Calculated properties

At the HISS+SOC level, SnHf2 in Cmmm shows a calculated band gap of 0.00 eV. At the DFT-PBEsol level, Rb2PdOSe in Imm2 (remark: doubtful: differences from other cells or methods may come from unequal k-meshes, smearings or other settings) shows a static dielectric constant of 9.9. At the optB86b-vdW level, W4TaNb in Cmmm shows a density of states within about 0.2 eV of the Fermi level of 0.394 states/eV per atom. At the DFT-HSE06 level, Zn3CdSe3Te in Pmm2 shows a calculated smallest direct gap of 1.736 eV. According to PET-MAD-S 1.6 (machine-learned potential), LiRbGeF6 in P312 has a formation energy of -2.99 eV/atom. According to B3PW91, AgCu2PS4 in Pmn21 (+1.6% biaxial strain in the (001) plane, other dimensions held) has a calculated smallest direct gap of 2.809 eV. According to CHGNet 0.3.0 (machine-learned potential), B2 AlRh (-3% biaxial strain in the (110) plane) has a lowest optical phonon at the zone centre (negative if imaginary) of 183.8 cm⁻¹. At the DFT-r2SCAN level, KTl2InBr4 in P2/m (-1.6% biaxial strain in the (100) plane) shows a lattice constant a of 8.298 Å, a lattice constant b of 4.622 Å, a lattice constant c of 8.028 Å, a density of 5.023 g/cm³, a mean distance to the nearest neighbour of 3.300 Å and a shortest distance from Br to its first shell of neighbours of 3.282 Å.